Simulation summary

Stillinger-Weber (force field) predicts that 4H-ZnS (biaxially strained by +3.6% in the (0001) plane) has a strain energy E_s of 15.61 meV/atom and a half-trace of the in-plane stress tensor (compression negative) of 3.872 GPa.

PET-OMat-S+D3(BJ) (machine-learned potential) predicts that Ga3Al3TeSe2S3 (P31m) (+1% biaxial strain in the (0001) plane) has a strain energy E_s of 1.747 meV/atom and a half-trace of the in-plane stress tensor (compression negative) of 1.169 GPa.

GGA-PBEsol gives B4P3Sb (Amm2, no. 38) (+0.75% uniaxial strain parallel to [001]) a strain energy E_s of 0.575 meV/atom and a uniaxial stress (tension positive) of 1.944 GPa.

r²SCAN predicts that Ta2O5 (Pmmn, no. 59) ((001)-plane biaxial strain: -3%, cell clamped out of plane) has a strain energy E_s of 45.77 meV/atom and a half-trace of the in-plane stress tensor (compression negative) of -18.34 GPa.

optB88-vdW predicts that CN (Pnnm, no. 58) (+0.5% uniaxial strain parallel to [010]) has a strain energy E_s of 0.184 meV/atom and a uniaxial stress (tension positive) of 2.216 GPa.

MACE-MPA-0 (machine-learned potential) predicts that Z phase (CrNbN) (+2% uniaxial deformation along [001], cell otherwise fixed) has a strain energy E_s of 4.060 meV/atom and a uniaxial stress (tension positive) of 6.173 GPa.

PET-OMat-S+D3(BJ) (machine-learned potential) predicts that Ca2SSe (P4/mmm, no. 123) (biaxially strained by -1.5% in the (001) plane) has a strain energy E_s of 5.020 meV/atom and a half-trace of the in-plane stress tensor (compression negative) of -2.352 GPa.

rSCAN gives zinc blende SiGe (-0.5% uniaxial strain parallel to [110]) a strain energy E_s of 0.267 meV/atom and a uniaxial stress (tension positive) of -0.804 GPa.

MEAM (force field) predicts that Pd4Mo (R-3m, no. 166) ((0001)-plane biaxial strain: +1.5%, cell clamped out of plane) has a strain energy E_s of 8.642 meV/atom and a half-trace of the in-plane stress tensor (compression negative) of 5.927 GPa.

PET-MAD-S 1.6 (machine-learned potential) gives anatase TiO2 (+1% uniaxial strain parallel to [110]) a strain energy E_s of 0.580 meV/atom and a uniaxial stress (tension positive) of 1.638 GPa.

r²SCAN predicts that SnZn2SiO6 (R3, no. 146) (biaxially strained by +3.6% in the (11-20) plane) has a strain energy E_s of 27.97 meV/atom and a half-trace of the in-plane stress tensor (compression negative) of 12.02 GPa.

PET-OMat-S (machine-learned potential) gives La4PAsSb2 (P2/m, no. 10) (-1% uniaxial strain parallel to [001]) a strain energy E_s of 0.636 meV/atom and a uniaxial stress (tension positive) of -0.654 GPa.

SevenNet-0 (machine-learned potential) predicts that Lu4Ba3O9 (R32, no. 155) ((0001)-plane biaxial strain: +2%, cell clamped out of plane) has a strain energy E_s of 10.78 meV/atom and a half-trace of the in-plane stress tensor (compression negative) of 5.043 GPa.

r²SCAN gives TiIn2ZnO6 (R3, no. 146) (-4.5% uniaxial deformation along [0001], cell otherwise fixed) a strain energy E_s of 14.68 meV/atom and a uniaxial stress (tension positive) of -9.577 GPa.

HISS+SOC predicts that Al3W3Nb2TaTi3 (Imm2, no. 44) (biaxially strained by +1% in the (001) plane) has a strain energy E_s of 2.579 meV/atom and a half-trace of the in-plane stress tensor (compression negative) of 2.531 GPa.

MACE-MPA-0 (machine-learned potential) gives HfTe (I41md, no. 109) (shear strain of +4.5% between the [110] and [001] directions) a strain energy E_s of 10.08 meV/atom and a τ of 3.076 GPa.